First-principles data

| formula | space group | method | remark | energy of mixing from WAlO4 and WAlS4 in the P21/c structure [meV/atom] |
|---|---|---|---|---|
| W2Al2S3O5 | P1, triclinic | DFT-LDA | doubtful: it includes the strain energy of another functional's geometry | 179.0 |